Calculated properties

Q: What does r2SCAN give for the (021) surface of RbGdMo2O8 [Pbcn]?
A: The surface energy is 0.43 J/m2.

When CuBiOSe (P4/nmm) is measured, the band gap is 0.82 eV (ZrSiCuAs type).
Q: What does HSE06 give for CuBiOSe [P4/nmm]?
A: The calculated least direct gap is 1.32 eV and the calculated band gap with spin-orbit coupling is 0.76 eV.